First-principles data

NaGaGeO4 [I-4, tetragonal], Al substitutional on Ga (AlGa), 1 in 5 by r2SCAN → lattice constant a 5.086 Å, lattice constant c 7.673 Å, mean distance from the doped site to its 4 nearest neighbours 1.749 Å, change in volume per atom -0.347 %
Sn2CdHgS4 [P2/m, monoclinic] by TASK → calculated band gap 0.00 eV
Sr2Ca2Mg [I4/mmm, tetragonal] by PBEsol → lattice constant a 4.154 Å, lattice constant c 23.61 Å, density 2.280 g/cm³, mean distance to the nearest neighbour 3.654 Å, shortest distance between two atoms 3.561 Å
Ni2CuSb [Fm-3m, cubic], (110)-oriented surface, 6.3 Å film by PBEsol → work function 4.70 eV
Ca2Au4Ga3Sn [P-4m2, tetragonal], neutral Sn-on-Ga antisite defect (SnGa) (4-fold site), 30-atom cell by HSEsol → density of states within about 0.4 eV of the Fermi level 0.334 states/eV per atom
CaIrGaAl [R3m, rhombohedral] by r2SCAN → volume 20.9 Å³ per atom
Sr3In4Al2 [C2/m, monoclinic], (010)-oriented surface, 4.9 Å film by HISS → calculated band gap 0.00 eV
LuScTa2O8 [P2], neutral Ta vacancy (site 1 of 2), 24-atom cell, from the pure elements by PBEsol → formation energy 15.35 eV